Relaxed structures from a DFT study of SiH3(NMe2) adsorbed on bare Ni(100)

They can include metastable forms and reference structures, such as a clean host or a free molecule. Learned potentials proposed many of the starting structures, and made any amorphous part.

A slab (C2H9NNi64Si, net moment 47.4 μB), relaxed in r2SCAN+rVV10 with the first 32 atoms held:
77
Lattice="9.8011 0 0 0 9.8011 0 0 0 26" pbc="T T F"
Ni 1.225 1.225 5
Ni 3.675 1.225 5
Ni 6.126 1.225 5
Ni 8.576 1.225 5
Ni 1.225 3.675 5
Ni 3.675 3.675 5
Ni 6.126 3.675 5
Ni 8.576 3.675 5
Ni 1.225 6.126 5
Ni 3.675 6.126 5
Ni 6.126 6.126 5
Ni 8.576 6.126 5
Ni 1.225 8.576 5
Ni 3.675 8.576 5
Ni 6.126 8.576 5
Ni 8.576 8.576 5
Ni 0 0 6.733
Ni 2.45 0 6.733
Ni 4.901 0 6.733
Ni 7.351 0 6.733
Ni 0 2.45 6.733
Ni 2.45 2.45 6.733
Ni 4.901 2.45 6.733
Ni 7.351 2.45 6.733
Ni 0 4.901 6.733
Ni 2.45 4.901 6.733
Ni 4.901 4.901 6.733
Ni 7.351 4.901 6.733
Ni 0 7.351 6.733
Ni 2.45 7.351 6.733
Ni 4.901 7.351 6.733
Ni 7.351 7.351 6.733
Ni 1.23 1.239 8.494
Ni 3.665 1.236 8.524
Ni 6.117 1.226 8.509
Ni 8.585 1.214 8.493
Ni 1.228 3.675 8.498
Ni 3.68 3.66 8.515
Ni 6.122 3.671 8.503
Ni 8.577 3.685 8.483
Ni 1.222 6.117 8.493
Ni 3.668 6.121 8.501
Ni 6.129 6.128 8.497
Ni 8.582 6.138 8.496
Ni 1.225 8.577 8.459
Ni 3.676 8.571 8.475
Ni 6.126 8.575 8.49
Ni 8.578 8.573 8.48
Ni 4.898 4.919 10.147
Ni 7.378 2.448 10.159
Ni 4.91 2.452 10.247
Ni 9.776 2.454 10.171
Ni 2.448 4.905 10.184
Ni 7.355 4.902 10.161
Ni 9.795 4.907 10.154
Ni 0.017 7.364 10.175
Ni 2.45 7.361 10.18
Ni 4.9 7.352 10.158
Ni 7.357 7.358 10.168
Ni 0.012 9.8 10.177
Ni 2.451 9.768 10.247
Ni 4.894 9.768 10.15
Ni 7.358 9.796 10.16
Ni 2.417 2.48 10.302
H 1.315 8.568 10.828
H 2.193 2.897 11.775
H 5.545 1.912 11.934
Si 2.472 1.208 12.101
H 4.529 3.288 12.579
C 4.904 2.288 12.812
H 1.382 0.831 13.046
N 3.849 1.389 13.155
H 4.992 9.41 13.363
H 5.64 2.373 13.618
C 4.276 0.228 13.924
H 3.412 9.406 14.163
H 4.747 0.544 14.859

A slab (C2H9NNi64Si, net moment 46 μB), relaxed in r2SCAN+rVV10 with the first 32 atoms held:
77
Lattice="9.8011 0 0 0 9.8011 0 0 0 26" pbc="T T F"
Ni 1.225 1.225 5
Ni 3.675 1.225 5
Ni 6.126 1.225 5
Ni 8.576 1.225 5
Ni 1.225 3.675 5
Ni 3.675 3.675 5
Ni 6.126 3.675 5
Ni 8.576 3.675 5
Ni 1.225 6.126 5
Ni 3.675 6.126 5
Ni 6.126 6.126 5
Ni 8.576 6.126 5
Ni 1.225 8.576 5
Ni 3.675 8.576 5
Ni 6.126 8.576 5
Ni 8.576 8.576 5
Ni 0 0 6.733
Ni 2.45 0 6.733
Ni 4.901 0 6.733
Ni 7.351 0 6.733
Ni 0 2.45 6.733
Ni 2.45 2.45 6.733
Ni 4.901 2.45 6.733
Ni 7.351 2.45 6.733
Ni 0 4.901 6.733
Ni 2.45 4.901 6.733
Ni 4.901 4.901 6.733
Ni 7.351 4.901 6.733
Ni 0 7.351 6.733
Ni 2.45 7.351 6.733
Ni 4.901 7.351 6.733
Ni 7.351 7.351 6.733
Ni 3.669 3.668 8.448
Ni 1.231 1.231 8.523
Ni 3.678 1.217 8.499
Ni 6.12 1.237 8.5
Ni 8.572 1.225 8.504
Ni 1.217 3.678 8.497
Ni 6.134 3.678 8.493
Ni 8.577 3.672 8.479
Ni 1.238 6.12 8.499
Ni 3.679 6.134 8.493
Ni 6.117 6.118 8.496
Ni 8.571 6.134 8.47
Ni 1.225 8.572 8.504
Ni 3.672 8.577 8.481
Ni 6.133 8.572 8.472
Ni 8.576 8.576 8.486
Ni 7.346 0.003 10.179
Ni 2.465 2.466 10.18
Ni 4.898 2.452 10.18
Ni 7.348 2.457 10.164
Ni 9.786 2.462 10.165
Ni 2.453 4.898 10.179
Ni 4.854 4.852 10.236
Ni 7.378 4.89 10.231
Ni 9.798 4.913 10.172
Ni 0.003 7.345 10.179
Ni 2.457 7.348 10.164
Ni 4.891 7.378 10.234
Ni 2.461 9.785 10.165
Ni 4.913 9.798 10.174
Ni 9.792 9.792 10.166
Ni 7.357 7.357 10.321
H 8.64 6.164 10.794
H 6.162 8.638 10.794
H 3.695 3.694 10.866
Si 6.042 6.04 11.629
N 6.096 6.085 13.325
H 7.518 7.622 13.367
H 4.683 4.552 13.518
C 5.29 5.204 14.148
C 6.949 6.999 14.06
H 7.657 6.447 14.689
H 6.352 7.654 14.704
H 5.927 4.577 14.783
H 4.621 5.783 14.795

A slab (C2H9NNi64Si, net moment 45.8 μB), relaxed in r2SCAN+rVV10 with the first 32 atoms held:
77
Lattice="9.8011 0 0 0 9.8011 0 0 0 26" pbc="T T F"
Ni 1.225 1.225 5
Ni 3.675 1.225 5
Ni 6.126 1.225 5
Ni 8.576 1.225 5
Ni 1.225 3.675 5
Ni 3.675 3.675 5
Ni 6.126 3.675 5
Ni 8.576 3.675 5
Ni 1.225 6.126 5
Ni 3.675 6.126 5
Ni 6.126 6.126 5
Ni 8.576 6.126 5
Ni 1.225 8.576 5
Ni 3.675 8.576 5
Ni 6.126 8.576 5
Ni 8.576 8.576 5
Ni 0 0 6.733
Ni 2.45 0 6.733
Ni 4.901 0 6.733
Ni 7.351 0 6.733
Ni 0 2.45 6.733
Ni 2.45 2.45 6.733
Ni 4.901 2.45 6.733
Ni 7.351 2.45 6.733
Ni 0 4.901 6.733
Ni 2.45 4.901 6.733
Ni 4.901 4.901 6.733
Ni 7.351 4.901 6.733
Ni 0 7.351 6.733
Ni 2.45 7.351 6.733
Ni 4.901 7.351 6.733
Ni 7.351 7.351 6.733
Ni 1.22 1.226 8.505
Ni 3.676 1.224 8.518
Ni 6.13 1.225 8.502
Ni 8.575 1.226 8.479
Ni 1.234 3.673 8.478
Ni 3.678 3.679 8.502
Ni 6.125 3.676 8.486
Ni 8.57 3.682 8.467
Ni 1.221 6.128 8.507
Ni 3.671 6.125 8.49
Ni 6.136 6.124 8.482
Ni 8.578 6.126 8.484
Ni 1.232 8.579 8.482
Ni 3.677 8.572 8.503
Ni 6.123 8.575 8.483
Ni 8.571 8.57 8.466
Ni 9.788 0.007 10.168
Ni 7.355 2.447 10.175
Ni 2.438 2.462 10.164
Ni 4.914 2.459 10.165
Ni 9.784 2.45 10.167
Ni 0.024 4.869 10.222
Ni 2.452 4.905 10.162
Ni 4.902 4.906 10.178
Ni 2.45 7.346 10.166
Ni 4.902 7.34 10.176
Ni 0.017 7.39 10.242
Ni 2.44 9.789 10.165
Ni 4.916 9.791 10.165
Ni 7.359 9.799 10.172
Ni 7.343 4.889 10.317
Ni 7.338 7.359 10.287
H 8.521 3.594 10.785
H 6.07 6.109 10.789
H 8.563 8.664 10.778
Si 8.678 6.124 11.644
N 8.637 6.128 13.339
H 6.848 5.041 13.427
H 0.62 7.215 13.488
C 7.573 5.502 14.101
C 9.661 6.777 14.137
H 7.051 6.241 14.719
H 9.227 7.575 14.75
H 7.976 4.723 14.759
H 0.345 6.054 14.803

A slab (C2H9NNi64Si, net moment 46.7 μB), relaxed in r2SCAN+rVV10 with the first 32 atoms held:
77
Lattice="9.8011 0 0 0 9.8011 0 0 0 26" pbc="T T F"
Ni 1.225 1.225 5
Ni 3.675 1.225 5
Ni 6.126 1.225 5
Ni 8.576 1.225 5
Ni 1.225 3.675 5
Ni 3.675 3.675 5
Ni 6.126 3.675 5
Ni 8.576 3.675 5
Ni 1.225 6.126 5
Ni 3.675 6.126 5
Ni 6.126 6.126 5
Ni 8.576 6.126 5
Ni 1.225 8.576 5
Ni 3.675 8.576 5
Ni 6.126 8.576 5
Ni 8.576 8.576 5
Ni 0 0 6.733
Ni 2.45 0 6.733
Ni 4.901 0 6.733
Ni 7.351 0 6.733
Ni 0 2.45 6.733
Ni 2.45 2.45 6.733
Ni 4.901 2.45 6.733
Ni 7.351 2.45 6.733
Ni 0 4.901 6.733
Ni 2.45 4.901 6.733
Ni 4.901 4.901 6.733
Ni 7.351 4.901 6.733
Ni 0 7.351 6.733
Ni 2.45 7.351 6.733
Ni 4.901 7.351 6.733
Ni 7.351 7.351 6.733
Ni 6.119 3.671 8.449
Ni 1.225 1.234 8.501
Ni 3.689 1.223 8.519
Ni 6.126 1.221 8.485
Ni 8.562 1.233 8.516
Ni 1.22 3.683 8.503
Ni 3.662 3.673 8.493
Ni 8.585 3.679 8.494
Ni 1.224 6.123 8.5
Ni 3.68 6.128 8.518
Ni 6.125 6.123 8.481
Ni 8.575 6.117 8.514
Ni 1.232 8.584 8.479
Ni 3.676 8.575 8.491
Ni 6.129 8.573 8.454
Ni 8.582 8.578 8.485
Ni 9.793 2.438 10.175
Ni 2.45 2.452 10.162
Ni 4.915 2.464 10.181
Ni 7.336 2.46 10.177
Ni 2.461 4.907 10.181
Ni 4.907 4.893 10.181
Ni 7.299 4.877 10.226
Ni 0.01 7.392 10.19
Ni 2.451 7.357 10.159
Ni 4.914 7.353 10.182
Ni 7.342 7.359 10.236
Ni 2.447 9.795 10.164
Ni 4.92 9.785 10.182
Ni 7.346 9.79 10.182
Ni 9.799 9.8 10.162
Ni 0.034 4.867 10.299
H 6.134 8.57 10.832
H 6.12 3.709 10.86
Si 8.605 6.087 11.639
H 0.173 4.801 11.787
H 7.023 7.734 13.126
N 8.49 6.246 13.331
H 0.124 4.802 13.84
C 7.56 7.2 13.912
C 9.245 5.504 14.32
H 6.828 6.688 14.546
H 8.096 7.934 14.524
H 0.033 6.186 14.944
H 8.571 4.94 14.974

A slab (C2H9NNi64Si, net moment 46.7 μB), relaxed in r2SCAN+rVV10 with the first 32 atoms held:
77
Lattice="9.8011 0 0 0 9.8011 0 0 0 26" pbc="T T F"
Ni 1.225 1.225 5
Ni 3.675 1.225 5
Ni 6.126 1.225 5
Ni 8.576 1.225 5
Ni 1.225 3.675 5
Ni 3.675 3.675 5
Ni 6.126 3.675 5
Ni 8.576 3.675 5
Ni 1.225 6.126 5
Ni 3.675 6.126 5
Ni 6.126 6.126 5
Ni 8.576 6.126 5
Ni 1.225 8.576 5
Ni 3.675 8.576 5
Ni 6.126 8.576 5
Ni 8.576 8.576 5
Ni 0 0 6.733
Ni 2.45 0 6.733
Ni 4.901 0 6.733
Ni 7.351 0 6.733
Ni 0 2.45 6.733
Ni 2.45 2.45 6.733
Ni 4.901 2.45 6.733
Ni 7.351 2.45 6.733
Ni 0 4.901 6.733
Ni 2.45 4.901 6.733
Ni 4.901 4.901 6.733
Ni 7.351 4.901 6.733
Ni 0 7.351 6.733
Ni 2.45 7.351 6.733
Ni 4.901 7.351 6.733
Ni 7.351 7.351 6.733
Ni 1.236 1.224 8.513
Ni 3.648 1.22 8.514
Ni 6.125 1.226 8.486
Ni 8.586 1.221 8.501
Ni 1.231 3.669 8.495
Ni 3.671 3.676 8.486
Ni 6.135 3.683 8.482
Ni 8.586 3.676 8.498
Ni 1.218 6.116 8.483
Ni 3.678 6.125 8.496
Ni 6.124 6.128 8.494
Ni 8.573 6.128 8.496
Ni 1.24 8.585 8.481
Ni 3.669 8.581 8.496
Ni 6.123 8.574 8.485
Ni 8.571 8.575 8.487
Ni 4.907 0.009 10.183
Ni 7.338 0.001 10.158
Ni 7.351 2.445 10.16
Ni 9.798 2.446 10.174
Ni 4.923 2.454 10.162
Ni 0.003 4.899 10.155
Ni 2.453 4.911 10.175
Ni 4.901 4.903 10.154
Ni 7.349 4.899 10.161
Ni 0.002 7.349 10.168
Ni 2.449 7.309 10.181
Ni 4.897 7.359 10.157
Ni 7.343 7.359 10.16
Ni 9.779 9.792 10.173
Ni 2.429 2.528 10.288
Ni 2.408 9.686 10.401
H 1.141 8.535 10.789
Si 3.607 1.295 11.656
H 2.254 2.61 11.774
H 2.54 9.765 11.917
H 4.229 3.494 13.234
N 4.054 1.404 13.303
H 4.035 9.13 13.612
C 4.55 2.653 13.853
H 5.646 2.664 13.9
C 4.427 0.234 14.076
H 5.517 0.136 14.152
H 4.159 2.796 14.866
H 4.018 0.309 15.09

A slab (C2H9NNi64Si, net moment 46.3 μB), relaxed in r2SCAN+rVV10 with the first 32 atoms held:
77
Lattice="9.8011 0 0 0 9.8011 0 0 0 26" pbc="T T F"
Ni 1.225 1.225 5
Ni 3.675 1.225 5
Ni 6.126 1.225 5
Ni 8.576 1.225 5
Ni 1.225 3.675 5
Ni 3.675 3.675 5
Ni 6.126 3.675 5
Ni 8.576 3.675 5
Ni 1.225 6.126 5
Ni 3.675 6.126 5
Ni 6.126 6.126 5
Ni 8.576 6.126 5
Ni 1.225 8.576 5
Ni 3.675 8.576 5
Ni 6.126 8.576 5
Ni 8.576 8.576 5
Ni 0 0 6.733
Ni 2.45 0 6.733
Ni 4.901 0 6.733
Ni 7.351 0 6.733
Ni 0 2.45 6.733
Ni 2.45 2.45 6.733
Ni 4.901 2.45 6.733
Ni 7.351 2.45 6.733
Ni 0 4.901 6.733
Ni 2.45 4.901 6.733
Ni 4.901 4.901 6.733
Ni 7.351 4.901 6.733
Ni 0 7.351 6.733
Ni 2.45 7.351 6.733
Ni 4.901 7.351 6.733
Ni 7.351 7.351 6.733
Ni 6.128 1.22 8.45
Ni 6.129 6.132 8.448
Ni 1.224 1.22 8.482
Ni 3.664 1.226 8.496
Ni 8.582 1.229 8.499
Ni 1.226 3.675 8.464
Ni 3.688 3.675 8.508
Ni 6.125 3.676 8.48
Ni 8.558 3.676 8.51
Ni 1.226 6.129 8.484
Ni 3.663 6.124 8.497
Ni 8.583 6.124 8.499
Ni 1.23 8.575 8.506
Ni 3.688 8.575 8.519
Ni 6.128 8.577 8.488
Ni 8.566 8.576 8.531
Ni 0.009 0.011 10.168
Ni 2.453 0.001 10.169
Ni 4.908 0.007 10.184
Ni 7.335 0.019 10.183
Ni 2.431 2.44 10.238
Ni 4.935 2.41 10.239
Ni 7.34 2.448 10.18
Ni 0.001 2.462 10.176
Ni 4.934 4.941 10.229
Ni 7.339 4.905 10.179
Ni 9.8 4.894 10.177
Ni 0.01 7.341 10.168
Ni 2.453 7.346 10.171
Ni 4.908 7.344 10.183
Ni 7.335 7.334 10.183
Ni 2.429 4.904 10.253
H 1.138 3.688 10.794
H 6.115 1.256 10.867
H 6.118 6.097 10.862
Si 3.76 3.677 11.618
N 3.675 3.66 13.313
H 4.398 1.699 13.449
H 2.935 5.616 13.419
C 4.051 2.502 14.102
C 3.192 4.79 14.084
H 3.197 2.133 14.681
H 2.299 4.515 14.657
H 4.858 2.755 14.799
H 3.96 5.135 14.787

A slab (C2H9NNi64Si, net moment 37.7 μB), relaxed in rev-vdW-DF2 with the first 32 atoms held:
77
Lattice="9.8913 0 0 0 9.8913 0 0 0 26.2392" pbc="T T F"
Ni 1.236 1.236 5.046
Ni 3.709 1.236 5.046
Ni 6.182 1.236 5.046
Ni 8.655 1.236 5.046
Ni 1.236 3.709 5.046
Ni 3.709 3.709 5.046
Ni 6.182 3.709 5.046
Ni 8.655 3.709 5.046
Ni 1.236 6.182 5.046
Ni 3.709 6.182 5.046
Ni 6.182 6.182 5.046
Ni 8.655 6.182 5.046
Ni 1.236 8.655 5.046
Ni 3.709 8.655 5.046
Ni 6.182 8.655 5.046
Ni 8.655 8.655 5.046
Ni 0 0 6.795
Ni 2.473 0 6.795
Ni 4.946 0 6.795
Ni 7.419 0 6.795
Ni 0 2.473 6.795
Ni 2.473 2.473 6.795
Ni 4.946 2.473 6.795
Ni 7.419 2.473 6.795
Ni 0 4.946 6.795
Ni 2.473 4.946 6.795
Ni 4.946 4.946 6.795
Ni 7.419 4.946 6.795
Ni 0 7.419 6.795
Ni 2.473 7.419 6.795
Ni 4.946 7.419 6.795
Ni 7.419 7.419 6.795
Ni 6.184 1.235 8.525
Ni 1.236 3.709 8.538
Ni 6.184 6.186 8.523
Ni 1.237 1.231 8.557
Ni 3.699 1.239 8.566
Ni 8.663 1.24 8.565
Ni 3.723 3.709 8.575
Ni 6.183 3.709 8.552
Ni 8.637 3.71 8.568
Ni 1.238 6.186 8.559
Ni 3.697 6.178 8.567
Ni 8.664 6.18 8.564
Ni 1.239 8.654 8.569
Ni 3.721 8.654 8.576
Ni 6.183 8.656 8.557
Ni 8.646 8.655 8.582
Ni 0.004 0.005 10.258
Ni 4.954 0.001 10.276
Ni 7.41 0.011 10.277
Ni 4.982 2.435 10.325
Ni 2.449 2.458 10.328
Ni 7.414 2.468 10.272
Ni 9.884 2.481 10.271
Ni 9.882 4.942 10.271
Ni 2.447 4.954 10.342
Ni 4.981 4.984 10.313
Ni 7.414 4.952 10.271
Ni 0.004 7.416 10.259
Ni 2.476 7.42 10.262
Ni 4.954 7.419 10.277
Ni 7.411 7.409 10.276
Ni 2.476 9.886 10.261
H 6.182 1.243 10.908
H 1.145 3.722 10.851
H 6.183 6.181 10.901
Si 3.78 3.71 11.696
N 3.715 3.699 13.405
H 4.602 1.794 13.541
H 2.82 5.602 13.5
C 4.199 2.579 14.198
C 3.148 4.798 14.173
H 3.381 2.144 14.8
H 2.276 4.457 14.759
H 4.999 2.905 14.886
H 3.896 5.21 14.874

A slab (C2H9NNi64Si, net moment 37.1 μB), relaxed in vdW-DF2 with the first 32 atoms held:
77
Lattice="10.2343 0 0 0 10.2343 0 0 0 27.1492" pbc="T T F"
Ni 1.279 1.279 5.221
Ni 3.837 1.279 5.221
Ni 6.397 1.279 5.221
Ni 8.955 1.279 5.221
Ni 1.279 3.837 5.221
Ni 3.837 3.837 5.221
Ni 6.397 3.837 5.221
Ni 8.955 3.837 5.221
Ni 1.279 6.397 5.221
Ni 3.837 6.397 5.221
Ni 6.397 6.397 5.221
Ni 8.955 6.397 5.221
Ni 1.279 8.955 5.221
Ni 3.837 8.955 5.221
Ni 6.397 8.955 5.221
Ni 8.955 8.955 5.221
Ni 0 0 7.031
Ni 2.558 0 7.031
Ni 5.118 0 7.031
Ni 7.676 0 7.031
Ni 0 2.558 7.031
Ni 2.558 2.558 7.031
Ni 5.118 2.558 7.031
Ni 7.676 2.558 7.031
Ni 0 5.118 7.031
Ni 2.558 5.118 7.031
Ni 5.118 5.118 7.031
Ni 7.676 5.118 7.031
Ni 0 7.676 7.031
Ni 2.558 7.676 7.031
Ni 5.118 7.676 7.031
Ni 7.676 7.676 7.031
Ni 1.277 3.834 8.848
Ni 6.395 6.398 8.848
Ni 1.271 1.28 8.855
Ni 3.845 1.283 8.86
Ni 6.397 1.284 8.854
Ni 8.956 1.285 8.865
Ni 3.855 3.841 8.866
Ni 6.386 3.843 8.864
Ni 8.943 3.83 8.858
Ni 1.271 6.389 8.855
Ni 3.835 6.399 8.855
Ni 8.961 6.387 8.856
Ni 1.283 8.953 8.861
Ni 3.844 8.953 8.86
Ni 6.394 8.953 8.853
Ni 8.957 8.957 8.861
Ni 0.006 0.006 10.601
Ni 2.551 2.524 10.633
Ni 7.664 2.544 10.647
Ni 2.528 5.133 10.649
Ni 7.675 5.127 10.591
Ni 0.006 7.667 10.601
Ni 2.547 7.676 10.599
Ni 7.696 7.677 10.595
Ni 2.561 10.23 10.597
Ni 5.112 10.22 10.597
Ni 7.679 10.218 10.596
Ni 10.23 2.562 10.652
Ni 10.228 5.104 10.654
Ni 5.127 5.178 10.738
Ni 5.126 7.695 10.653
Ni 5.144 2.533 10.751
H 6.438 2.398 11.726
H 10.148 3.835 11.68
H 5.308 6.465 11.719
Si 3.794 3.825 12.057
N 3.716 3.834 13.778
H 2.707 5.691 13.861
H 4.715 1.982 13.988
C 3.082 4.925 14.54
C 4.263 2.75 14.614
H 2.24 4.543 15.13
H 3.468 2.29 15.214
H 3.804 5.386 15.223
H 5.028 3.14 15.295
